DFT results

When MgAl2 (P63/mmc) is calculated with r2SCAN, the plasma frequency is 6.80 eV, the root-mean-square Fermi velocity is 9.88 ×10⁵ m/s, the electrical resistivity times electron MFP is 11.0 ×10⁻¹⁶ Ω m², the lowest free-carrier plasma energy is 6.79 eV, the Drude plasma energy (maximum over directions) is 6.80 eV and the ρλ along the most favorable axis is 10.8 ×10⁻¹⁶ Ω m².
When C₄H₁₃NO₆P₂Zn (No. 2) is calculated with r2SCAN+rVV10, the C45 is 0.6 GPa, the C46 is -3.2 GPa and the C56 is -0.9 GPa.